First-principles data

Task: estimate the DD-PBE0 on HSE06 geometries result for interstitial Fe in alpha-Al2O3 (R-3c) (charge +1, spin 3/2, about Ci symmetry, nucleus: Al with 6 O at 1.84 to 1.97 Å, 3.68 Å from the atom with the most spin, mean of 2 alike) (remark: the isotropic part lacks core polarization).
Answer: ²⁷Al isotropic hyperfine coupling constant 1.35 MHz and axial hyperfine coupling constant b of ²⁷Al with A∥ = a + 2b 0.46 MHz

Q: What does PBEsol on HSE06 geometries give for an As dopant on a N site in AlN (charge +2, spin 1, about Cs symmetry, nucleus: Al with 4 N at 1.85 to 2.15 Å, 1 As at 2.49 Å and 3 Al at 2.62 Å, 2.49 Å from the atom with the most spin) (remark: the isotropic part lacks core polarization)?
A: The ²⁷Al isotropic hyperfine coupling constant is -8.62 MHz and the axial hyperfine coupling constant b of ²⁷Al with A∥ = a + 2b is 1.97 MHz.